Calculations on Mn2Zn3O5 (Cmc21) (face: (1 0 0)) with DFT-r2SCAN yield a (100) surface energy (lowest-energy termination) of 1.12 J m-2.